HSE06 ΔSCF on r2SCAN geometries predicts that a Ga atom (with a share of the trapped electrons; neighbours O at 1.88, 1.97 and 2.03 Å; nearest metal Zn at 2.71 Å; 1.57 Å from the defect) at an O vacancy (charge 0; the missing O was bonded to 1 In, 1 Ga and 1 Zn; nearest metals Ga at 1.6 Å, Zn at 1.8 Å, In at 2.5 Å, Zn at 3.2 Å and Ga at 3.3 Å) in amorphous In-Ga-Zn oxide (In:Ga:Zn = 1:2:1) (remark: not checked against measurements; a learned potential made the glass) has a Ga 2p core-level binding energy shift relative to the Ga average in the defect-free film of -0.45 eV.
r2SCAN ΔSCF predicts that a Ga atom (neighbours O at 1.89, 1.95, 1.95, 1.99 and 2.02 Å; nearest metal Ga at 2.92 Å; 1.82 Å from the defect) at an O vacancy (charge +2; the missing O was bonded to 3 Ga; nearest metals Ga at 1.8 Å, Ga at 1.9 Å, Ga at 2.6 Å, Ga at 3.2 Å and Ga at 3.3 Å) in amorphous ternary oxide containing gallium and zinc in a mole ratio of 5 to 1 (remark: not checked against measurements; a learned potential made the glass; includes a lasting rearrangement of the glass; without the cell's charged background, about 0.2 eV higher per unit of positive charge) has a Ga 2p core-level binding energy shift relative to the Ga average in the defect-free film of 0.37 eV.
r2SCAN ΔSCF gives a Ga atom (with a share of the trapped electrons; neighbours O at 1.90, 1.91 and 1.95 Å; nearest metal Ga at 2.50 Å; 1.36 Å from the defect) at an O vacancy (charge 0; the missing O was bonded to 3 Ga; nearest metals Ga at 1.4 Å, Ga at 1.8 Å, Ga at 2.2 Å, Ga at 3.4 Å and Ga at 3.4 Å) in amorphous ternary oxide containing indium and gallium in a mole ratio of 1 to 5 (remark: not checked against measurements; a learned potential made the glass) a Ga 2p core-level binding energy shift relative to the Ga average in the defect-free film of -0.43 eV.
r2SCAN ΔSCF gives a Ga atom (with a share of the trapped electrons; neighbours O at 1.85, 1.90 and 1.95 Å; nearest metal Ga at 2.44 Å; 1.77 Å from the defect) at an O vacancy (charge 0; the missing O was bonded to 2 In and 2 Ga; nearest metals Ga at 1.7 Å, Ga at 1.8 Å, In at 2.0 Å, In at 2.4 Å and In at 3.5 Å) in amorphous In-Ga-Zn oxide (In:Ga:Zn = 3:2:1) (remark: not checked against measurements; a learned potential made the glass; includes a lasting rearrangement of the glass) a Ga 2p core-level binding energy shift relative to the Ga average in the defect-free film of -0.01 eV.
HSE06 ΔSCF predicts that a Ga atom (bonded to 1 O at 1.82 Å and 3 As at 2.50 to 2.61 Å; bonded to the added O; 2.5 Å into the In0.5Ga0.5As from the interface) at an As dangling bond (backed by one As, one Ga and one In) with O in place of the As (charge -2; 1.6 Å into the In0.5Ga0.5As from the interface) in a stack of Al2O3 on As-terminated In0.5Ga0.5As(001) (remark: atoms' shifts narrowly missed their lab check; one small model of the interface; the alloy is an ordered stand-in; includes a wider rearrangement of the stack) has a defect-induced shift in the Ga 2p binding energy of the same atom of -0.82 eV.
LAK ΔSCF on r2SCAN geometries gives a Ga atom (neighbours O at 1.86, 1.90 and 1.90 Å; H at 1.54 Å; nearest metal Ga at 3.16 Å; 1.54 Å from the defect) at an O vacancy with one H 2.3 Å away (charge -1; as H on metal; the missing O was bonded to 1 In and 2 Ga; the metals nearest to the vacant site are Ga at 1.5 Å, Zn at 1.6 Å, Zn at 2.3 Å, Ga at 2.5 Å and Ga at 3.0 Å) in amorphous InGaZnO4 (a-InGaZnO4) (remark: not checked against measurements; a learned potential made the glass; metals trap two of the electrons, and in HSE06 such forms are almost never as stable as charge +1; without the cell's charged background, about 0.2 eV higher per unit of positive charge) a Ga 2p core-level binding energy shift relative to the Ga average in the defect-free film of 0.16 eV.
LAK ΔSCF on r2SCAN geometries predicts that a Ga atom (with a share of the trapped electrons; neighbours O at 1.87, 1.91, 1.96 and 1.99 Å; nearest metal Ga at 2.64 Å; 1.67 Å from the defect) at an O vacancy (charge 0; the missing O was bonded to 3 Ga; nearest metals Ga at 1.7 Å, Ga at 1.7 Å, Ga at 2.1 Å, Ga at 3.1 Å and Ga at 3.2 Å) in amorphous Ga2O3 (a-Ga2O3) (remark: not checked against measurements; a learned potential made the glass) has a Ga 2p core-level binding energy shift relative to the Ga average in the defect-free film of -0.91 eV.
LAK ΔSCF on r2SCAN geometries gives a Ga atom (neighbours O at 1.87, 1.91 and 1.92 Å; H at 1.55 Å; nearest metal In at 3.01 Å; 1.55 Å from the defect) at an O vacancy with one H 2.3 Å away (charge -1; as H on metal; the missing O was bonded to 1 In and 2 Ga; the metals nearest to the vacant site are Ga at 1.7 Å, In at 1.7 Å, Ga at 2.2 Å, Zn at 3.2 Å and In at 3.2 Å) in amorphous In-Ga-Zn oxide (In:Ga:Zn = 2:1:1) (remark: not checked against measurements; a learned potential made the glass; it may ionize in a larger cell; metals trap two of the electrons, and in HSE06 such forms are almost never as stable as charge +1; without the cell's charged background, about 0.2 eV higher per unit of positive charge) a Ga 2p core-level binding energy shift relative to the Ga average in the defect-free film of 0.11 eV.
r2SCAN ΔSCF on HSE06 geometries gives a Ga atom (bonded to 3 N at 1.93 to 1.99 Å and 1 O at 1.96 Å; bonded to the added O; 0.8 Å into the GaN from the interface at the Ga face (0001) of GaN) at a Ga dangling bond (backed by three N) with added O (charge -1; 0.2 Å into the GaN from the interface at the Ga face (0001) of GaN) in a stack of GaN/SiO2 heterostructure formed on the polar surfaces of GaN (remark: atoms' shifts narrowly missed their lab check; one small model of the interface) a Ga 2p core-level shift relative to the mean binding energy inside defect-free GaN of -0.35 eV.
HSE06 ΔSCF on r2SCAN geometries gives a Ga atom (neighbours O at 1.84, 2.01, 2.04 and 2.07 Å; H at 1.68 Å; nearest metal Zn at 2.80 Å; 1.68 Å from the defect) at an O vacancy holding two H (charge +2; as one H on metal and a hydroxyl; the missing O was bonded to 2 In and 1 Ga; nearest metals Ga at 1.8 Å, In at 2.3 Å, In at 2.4 Å, Zn at 3.4 Å and Zn at 3.7 Å) in amorphous In-Ga-Zn-O (In:Ga:Zn = 5:1:6) (remark: not checked against measurements; a learned potential made the glass; without the cell's charged background, about 0.2 eV higher per unit of positive charge) a Ga 2p core-level binding energy shift relative to the Ga average in the defect-free film of 0.20 eV.
LAK ΔSCF on r2SCAN geometries gives a Ga atom (with a share of the trapped electrons; neighbours O at 1.91, 1.93 and 1.94 Å; nearest metal Ga at 2.52 Å; 1.52 Å from the defect) at an O vacancy (charge 0; the missing O was bonded to 2 Ga and 1 Zn; nearest metals Ga at 1.5 Å, Ga at 1.6 Å, Zn at 2.7 Å, Ga at 3.0 Å and Ga at 3.5 Å) in amorphous In-Ga-Zn oxide (In:Ga:Zn = 1:4:1) (remark: not checked against measurements; a learned potential made the glass) a Ga 2p core-level binding energy shift relative to the Ga average in the defect-free film of -0.05 eV.
r2SCAN ΔSCF predicts that a Ga atom (with a share of the trapped electrons; neighbours O at 1.85, 1.86 and 1.95 Å; nearest metal Zn at 2.45 Å; 1.65 Å from the defect) at an O vacancy (charge 0; the missing O was bonded to 1 Ga and 2 Zn; nearest metals Zn at 1.6 Å, Zn at 1.6 Å, Ga at 1.6 Å, Zn at 3.2 Å and Zn at 3.4 Å) in amorphous ternary oxide containing gallium and zinc in a mole ratio of 1 to 5 (remark: not checked against measurements; a learned potential made the glass) has a Ga 2p core-level binding energy shift relative to the Ga average in the defect-free film of -0.13 eV.
HSE06 ΔSCF on r2SCAN geometries gives a Ga atom (with a share of the trapped electrons; neighbours O at 1.86, 1.95 and 1.98 Å; nearest metal In at 2.62 Å; 1.84 Å from the defect) at an O vacancy holding one H (charge -1; as H on metal; the missing O was bonded to 3 In and 1 Ga; nearest metals Ga at 1.8 Å, In at 2.2 Å, In at 2.4 Å, In at 2.5 Å and Ga at 3.4 Å) in amorphous In-Ga-Zn-O (In:Ga:Zn = 2:1:2) (remark: not checked against measurements; a learned potential made the glass; it may ionize in a larger cell; metals trap two of the electrons, and in HSE06 such forms are almost never as stable as charge +1; without the cell's charged background, about 0.2 eV higher per unit of positive charge) a Ga 2p core-level binding energy shift relative to the Ga average in the defect-free film of -0.33 eV.
r2SCAN ΔSCF gives a defect pair of C replacing As and Li at an interstitial site (C_As–Li_i) in zinc-blende GaAs (charge 0, atom: Ga with 1 C at 2.10 Å, 3 As at 2.48 to 2.59 Å and 1 Li at 2.62 Å, 2.1 Å from the defect) (remark: such values missed their lab check, which had only other elements; one k-point can split like atoms by about 0.3 eV) a Ga 2p XPS chemical shift relative to the defect-free host of 0.03 eV, an initial-state contribution to the Ga 2p core-level shift relative to the perfect crystal of -0.01 eV and a ΔEB(Ga 2p) due to final-state effects (vs. the pristine host) of 0.04 eV.
HSE06 ΔSCF on r2SCAN geometries predicts that a defect pair of Ga replacing Hf and W replacing Hf (Ga_Hf–W_Hf) in ordered Hf0.5Zr0.5O2 (space group Pc, no. 7) (polar orthorhombic phase, Hf and Zr in alternate (001) planes, charge +1, atom: Ga with 6 O at 1.94 to 2.26 Å, part of the defect) (remark: such values missed their lab check, which had only other elements) has a ΔEB(Ga 2p) relative to Ga_Hf (q = -1) of 0.14 eV.
r2SCAN ΔSCF on HSE06 geometries gives a Ga atom (bonded to 3 N at 1.92 to 1.93 Å; 2.0 Å from the defect's centre; 5.9 Å into the GaN from the interface at the Ga face (0001) of GaN) at an N vacancy (charge +1; 6.0 Å into the GaN from the interface at the N face (000-1) of GaN) in a stack of Si3N4 on the polar faces of GaN (remark: atoms' shifts narrowly missed their lab check; one small model of the interface) a Ga 2p core-level shift relative to the mean binding energy inside defect-free GaN of 0.57 eV.
HSE06 ΔSCF on r2SCAN geometries gives a Ga atom (with a share of the trapped electrons; neighbours O at 1.84, 1.91 and 2.04 Å; nearest metal Zn at 2.41 Å; 4.08 Å from the defect) at interstitial H (charge -1; as a hydroxyl; nearest metals Zn at 2.2 Å, Ga at 2.5 Å, Zn at 2.5 Å, Zn at 2.7 Å and Ga at 3.0 Å) in amorphous Ga-Zn oxide (Ga:Zn = 1:1) (remark: not checked against measurements; a learned potential made the glass; metals trap two of the electrons; without the cell's charged background, about 0.2 eV higher per unit of positive charge) a Ga 2p core-level binding energy shift relative to the Ga average in the defect-free film of -1.17 eV.
r2SCAN ΔSCF on HSE06 geometries predicts that a Ga atom (bonded to 3 N at 1.95 to 2.00 Å; 1.9 Å from the defect's centre; 4.1 Å into the GaN from the interface at the N face (000-1) of GaN) at an N vacancy (charge 0; spin moment 1 μB; 3.6 Å into the GaN from the interface at the N face (000-1) of GaN) in a stack of fully strained Al0.25Ga0.75N on (0001) GaN (remark: atoms' shifts narrowly missed their lab check; one small model of the interface; the alloy is an ordered stand-in; the mean of any spin-split line; includes a move of the unpaired electrons, which photoemission may not show) has a Ga 2p core-level shift relative to the mean binding energy inside defect-free GaN of -0.25 eV.
HSE06 ΔSCF gives a Ga atom (bonded to 4 O at 1.82 to 1.89 Å; 3.3 Å from the defect's centre; 0.5 Å into the amorphous Al2O3 from the interface) at an O vacancy with added 2 H (charge +4; 2.5 Å into the β-Ga2O3 from the interface) in a stack of Al2O3 (amorphous) on Ga2O3(-201) (β phase) (remark: atoms' shifts narrowly missed their lab check; one small model of the interface; the glass has partly ordered; includes a wider rearrangement of the stack; atoms move off their sites; the passivant doesn't stay bonded at the defect) a defect-induced shift in the Ga 2p binding energy of the same atom of 1.56 eV.
r2SCAN ΔSCF gives a Ga atom (neighbours O at 1.84, 1.90, 2.04 and 2.18 Å; H at 1.55 Å; nearest metal Ga at 2.85 Å; 1.55 Å from the defect) at an O vacancy holding one H (charge -1; as H on metal; the missing O was bonded to 3 Ga; nearest metals Ga at 1.7 Å, Ga at 1.8 Å, Ga at 2.2 Å, Zn at 2.9 Å and Ga at 3.1 Å) in amorphous ternary oxide containing gallium and zinc in a mole ratio of 2 to 1 (remark: not checked against measurements; a learned potential made the glass; metals trap two of the electrons; without the cell's charged background, about 0.2 eV higher per unit of positive charge) a Ga 2p core-level binding energy shift relative to the Ga average in the defect-free film of -0.43 eV.
HSE06 ΔSCF on r2SCAN geometries predicts that a Ga atom (neighbours O at 1.78, 1.81 and 1.90 Å; H at 1.67 Å; nearest metal Ga at 3.09 Å; 1.67 Å from the defect) at an O vacancy holding one H (charge +1; as H on metal; the missing O was bonded to 2 In and 1 Ga; nearest metals Ga at 1.9 Å, In at 1.9 Å, In at 2.5 Å, Ga at 2.9 Å and Zn at 3.0 Å) in amorphous In-Ga-Zn oxide (In:Ga:Zn = 2:3:1) (remark: not checked against measurements; a learned potential made the glass; without the cell's charged background, about 0.2 eV higher per unit of positive charge) has a Ga 2p core-level binding energy shift relative to the Ga average in the defect-free film of 0.57 eV.
LAK ΔSCF on r2SCAN geometries predicts that a Ga atom (neighbours O at 1.85, 1.87, 1.92 and 1.97 Å; H at 1.75 Å; nearest metal Zn at 2.86 Å; 1.75 Å from the defect) at interstitial H (charge -1; as H on metal; nearest metals Ga at 1.8 Å, Zn at 1.8 Å, Zn at 2.8 Å, In at 2.9 Å and Ga at 3.1 Å) in amorphous In-Ga-Zn oxide (In:Ga:Zn = 1:3:2) (remark: not checked against measurements; a learned potential made the glass; usually not the lowest form at this charge; without the cell's charged background, about 0.2 eV higher per unit of positive charge) has a Ga 2p core-level binding energy shift relative to the Ga average in the defect-free film of -0.45 eV.
HSE06 ΔSCF gives a Ga atom (bonded to 3 O at 1.87 to 1.96 Å and 1 Zn at 2.45 Å; 1.5 Å from the defect's centre; 0.5 Å into the amorphous InGaZnO4 from the interface) at an O vacancy (charge 0; 0.2 Å into the amorphous InGaZnO4 from the interface) in a stack of amorphous Al2O3 on an amorphous InGaZnO4 substrate (remark: atoms' shifts narrowly missed their lab check; one small model of the interface) a defect-induced shift in the Ga 2p binding energy of the same atom of -0.75 eV.
r2SCAN ΔSCF predicts that a Ga atom (neighbours O at 1.85, 1.87, 1.87 and 1.90 Å; nearest metal Ga at 3.09 Å; 2.34 Å from the defect) at an O vacancy (charge +2; the missing O was bonded to 1 In and 2 Ga; nearest metals Ga at 2.0 Å, Ga at 2.3 Å, In at 2.5 Å, Ga at 2.9 Å and Ga at 3.1 Å) in amorphous ternary oxide containing indium and gallium in a mole ratio of 1 to 2 (remark: not checked against measurements; a learned potential made the glass; without the cell's charged background, about 0.2 eV higher per unit of positive charge) has a Ga 2p core-level binding energy shift relative to the Ga average in the defect-free film of 0.53 eV.
r2SCAN ΔSCF on HSE06 geometries predicts that a Ga atom (bonded to 3 O at 1.85 to 1.97 Å and 1 Zn at 2.48 Å; 1.4 Å from the defect's centre; 1.1 Å into the amorphous In3GaZn2O8 from the interface) at an O vacancy (charge 0; 0.5 Å into the amorphous In3GaZn2O8 from the interface) in a stack of amorphous HfO2 on an amorphous In3GaZn2O8 substrate (remark: atoms' shifts narrowly missed their lab check; one small model of the interface) has a Ga 2p core-electron binding energy shift (ΔCEBE), zeroed at the interior average of the amorphous In3GaZn2O8 film without the defect of -0.28 eV.
HSE06 ΔSCF on r2SCAN geometries gives a Ga atom (with a share of the trapped electrons; neighbours O at 1.84, 1.87 and 1.90 Å; nearest metal In at 2.63 Å; 1.93 Å from the defect) at an O vacancy (charge 0; the missing O was bonded to 1 In, 1 Ga and 2 Zn; nearest metals In at 1.6 Å, Ga at 1.9 Å, Zn at 2.1 Å, Zn at 2.1 Å and Zn at 3.5 Å) in amorphous In-Ga-Zn-O (In:Ga:Zn = 1:3:6) (remark: not checked against measurements; a learned potential made the glass) a Ga 2p core-level binding energy shift relative to the Ga average in the defect-free film of -0.02 eV.
r2SCAN ΔSCF on HSE06 geometries predicts that a Ga atom (bonded to 5 O at 1.84 to 2.08 Å; 2.5 Å from the defect's centre; 5.7 Å into the amorphous InGa3Zn2O8 from the other interface) at an O vacancy with added 2 H (charge +4; 6.2 Å into the amorphous InGa3Zn2O8 from the interface) in a stack of amorphous HfO2 on amorphous InGa3Zn2O8 (remark: atoms' shifts narrowly missed their lab check; one small model of the interface; includes a wider rearrangement of the stack; atoms move off their sites; the passivant doesn't stay bonded at the defect) has a defect-induced shift in the Ga 2p binding energy of the same atom of 0.56 eV.
LAK ΔSCF on r2SCAN geometries predicts that a Ga atom (with a share of the trapped electrons; neighbours O at 1.88, 1.91, 1.95 and 2.11 Å; nearest metal Ga at 2.49 Å; 2.09 Å from the defect) at an O vacancy holding one H (charge -1; as H on metal; the missing O was bonded to 2 In and 2 Ga; nearest metals In at 1.9 Å, Ga at 2.1 Å, In at 2.2 Å, Ga at 2.3 Å and Ga at 3.4 Å) in amorphous In-Ga oxide (In:Ga = 2:1) (remark: not checked against measurements; a learned potential made the glass; it may ionize in a larger cell; metals trap two of the electrons, and in HSE06 such forms are almost never as stable as charge +1; includes a lasting rearrangement of the glass; without the cell's charged background, about 0.2 eV higher per unit of positive charge) has a Ga 2p core-level binding energy shift relative to the Ga average in the defect-free film of -0.59 eV.